Calculated properties

compound	symmetry	system	theory	remark	result	measured
nickel	-	-	DFT (LDA)	-	density of states within about 0.2 eV of the Fermi energy 1.677 states/eV per atom; average v_F 2.808 10⁵ m/s; spin polarization near the Fermi level -76.73 %; VRH shear modulus G 110.2 GPa; Young's modulus (Voigt–Reuss–Hill average) 288.4 GPa; C11 340.6 GPa	shear modulus 76 GPa (typical value), Young's modulus 200 GPa (annealed), C11 251 GPa (fcc, single crystal)
Cu3Au-type Pt₃Sn	-	-2.25% biaxial strain in the (110) plane	PW91	-	density of states within about 0.2 eV of the Fermi energy 0.308 states/eV per atom; average v_F 3.032 10⁵ m/s; energy difference ΔE with respect to the unstrained lattice 12.85 meV atom⁻¹; average in-plane stress (tensile positive) -5.200 GPa	-
palladium cobalt silicide PdCoSi₄	R-3m	at 10 GPa	DFT-PBEsol	-	density of states within about 0.2 eV of the Fermi energy 0.174 states/eV per atom	-
Pt2Mo-type Ni₂V	-	-	vdW-DF	-	density of states within about 0.2 eV of the Fermi energy 0.845 states/eV per atom; average v_F 3.571 10⁵ m/s	-
nickel cobalt silicide NiCo₂Si₆	Immm	-	LAK	-	density of states within about 0.2 eV of the Fermi energy 0.221 states/eV per atom	-
Co₃Ge₂SiZr₃	P-6	-	DFT-r2SCAN	-	density of states within about 0.2 eV of the Fermi energy 0.413 states/eV per atom; spin polarization near the Fermi level -6.67 %	-
Hf₂Zr intermetallic	P-3m1	at 1 GPa	DFT-PBE	-	density of states within about 0.2 eV of the Fermi energy 0.841 states/eV per atom	-
fluorite-type AuIn₂	-	-	PBEsol+D3(BJ)	-	density of states within about 0.2 eV of the Fermi energy 0.332 states/eV per atom; average v_F 11.61 10⁵ m/s	-
hafnium zirconium vanadium nitride HfZr₂V₂N₅	R-3m	+3% biaxial strain in the (11-20) plane	DFT-PBEsol	-	density of states within about 0.2 eV of the Fermi energy 0.524 states/eV per atom; energy difference ΔE with respect to the unstrained lattice 28.70 meV atom⁻¹; average in-plane stress (tensile positive) 14.61 GPa	-
ordered Co₂Hf₀.₅Zr₀.₅Si₂	C2/m	+3% uniaxial strain along [100]	DFT-PBEsol	-	density of states within about 0.2 eV of the Fermi energy 0.501 states/eV per atom; energy difference ΔE with respect to the unstrained lattice 10.10 meV atom⁻¹; stress along the uniaxial loading direction (positive for tension) 8.271 GPa	-
barium titanium vanadium oxide Ba₂TiVO₆	P4/mmm	-	SCAN	-	density of states within about 0.2 eV of the Fermi energy 0.188 states/eV per atom; spin polarization near the Fermi level 99.95 %; maximum spin magnetic moment on a single atom 1.028 μB	-
Au₄Br₂ClN₃	C2	+1.5% uniaxial strain along [100]	DFT-r2SCAN	doubtful	density of states within about 0.2 eV of the Fermi energy 0.188 states/eV per atom	-
potassium bismuth oxide KBiO₂	P6₃/mmc	-	DFT-PBE	doubtful	density of states within about 0.2 eV of the Fermi energy 0.089 states/eV per atom	-
δ′-niobium mononitride	-	-	DFT-r2SCAN	-	density of states within about 0.2 eV of the Fermi energy 0.178 states/eV per atom; average v_F 4.528 10⁵ m/s	-
zirconium titanium platinum silicide Zr₂TiPtSi₄	Pm	-2% biaxial strain in the (001) plane	optB88-vdW	-	density of states within about 0.2 eV of the Fermi energy 0.476 states/eV per atom	-
molybdenum cobalt silicide MoCoSi	P-62m	-1.5% uniaxial strain along [11-20]	WC	-	density of states within about 0.2 eV of the Fermi energy 1.142 states/eV per atom	-
TaMoAs2Cl2	P-6m2	on the lattice of TaMoP2Cl2	DFT (LDA)	-	density of states within about 0.2 eV of the Fermi energy 0.583 states/eV per atom	-
LiCuB2Si2	P-3m1	-	LDA (VWN)	-	density of states within about 0.2 eV of the Fermi energy 0.163 states/eV per atom	-
RuPt	R-3m	+0.5% biaxial strain in the (0001) plane	TPSS	-	density of states within about 0.2 eV of the Fermi energy 1.409 states/eV per atom; average v_F 4.379 10⁵ m/s; energy difference ΔE with respect to the unstrained lattice 1.302 meV atom⁻¹; average in-plane stress (tensile positive) 3.040 GPa	-
Mn₂Ag₄GaPb intermetallic	R-3m	-	SCAN	-	density of states within about 0.2 eV of the Fermi energy 0.284 states/eV per atom; spin polarization near the Fermi level -17.73 %; maximum spin magnetic moment on a single atom 4.167 μB	-
titanium platinum silicide TiPtSi₂	P2₁/m	+2.25% biaxial strain in the (001) plane, other dimensions held	DFT-r2SCAN	-	density of states within about 0.2 eV of the Fermi energy 0.339 states/eV per atom	-
Fe₃Co₂Ni intermetallic	P4/mmm	+3% biaxial strain in the (001) plane	DFT-r2SCAN	-	density of states within about 0.2 eV of the Fermi energy 0.809 states/eV per atom; spin polarization near the Fermi level -64.99 %; maximum spin magnetic moment on a single atom 3.084 μB	-
aluminum tantalum silicide AlTaSi₂	R3m	at 8 GPa	DFT-PBEsol	-	density of states within about 0.2 eV of the Fermi energy 0.494 states/eV per atom; average v_F 3.633 10⁵ m/s	-
HgN₂Si	R3m	-	DFT-r2SCAN	doubtful	density of states within about 0.2 eV of the Fermi energy 0.062 states/eV per atom	-
Cl₂NbP₂Sb	P-6m2	-	DFT-PBE	-	density of states within about 0.2 eV of the Fermi energy 0.487 states/eV per atom	-
magnesium thallium arsenide MgTl₂As₂	R-3m	-	PBEsol+D3(BJ)	-	density of states within about 0.2 eV of the Fermi energy 0.229 states/eV per atom	-
CGe₂SnTa₂	I-4m2	-	DFT-PBE	-	density of states within about 0.2 eV of the Fermi energy 0.608 states/eV per atom	-
NbNBr	Pmn21	-	rev-vdW-DF2	-	density of states within about 0.2 eV of the Fermi energy 0.471 states/eV per atom	-
ordered NiP₀.₅As₀.₅	P-6m2	+3% biaxial strain in the (0001) plane, other dimensions held	DFT (LDA)	-	density of states within about 0.2 eV of the Fermi energy 0.595 states/eV per atom; energy difference ΔE with respect to the unstrained lattice 27.77 meV atom⁻¹; average in-plane stress (tensile positive) 10.49 GPa	-
B2 MgTl	-	+1.5% biaxial strain in the (001) plane, other dimensions held	DFT-PBEsol	-	density of states within about 0.2 eV of the Fermi energy 0.393 states/eV per atom; average v_F 12.60 10⁵ m/s; average in-plane stress (tensile positive) 1.250 GPa	-
Co3PdPt2	P3m1	on the lattice of Co3PdNi2	DFT-PBE	-	density of states within about 0.2 eV of the Fermi energy 0.907 states/eV per atom; spin polarization near the Fermi level -52.63 %; maximum spin magnetic moment on a single atom 1.839 μB	-
V2S3Te	P3m1	on the lattice of Mo2S3Te	PBE+D3(BJ)	-	density of states within about 0.2 eV of the Fermi energy 0.586 states/eV per atom; spin polarization near the Fermi level -48.76 %; maximum spin magnetic moment on a single atom 0.667 μB	-